formula	symmetry	system	functional	lowest optical phonon at the zone centre (negative if imaginary) [cm⁻¹]
KSe8	I4/mmm	-	LDA	-27.80
cyclohexasulfur (elemental sulfur)	-	at p = 2 GPa	vdW-DF3-opt1	129.2